Computed values

Compound	Space group	Case	Functional	Remark	Ideally brittle (Griffith) mode I toughness, minimised over crack front orientation [MPa m^0.5]	Mode I critical stress intensity factor from the Griffith criterion, maximized over crack-front directions [MPa m^0.5]
CaF2	Fm-3m	cleavage on the (211) plane, fluorite-type structure	r2SCAN	this method missed its lab check; may depend on the slab's thickness; leaves out plastic flow and lattice trapping	0.418	0.426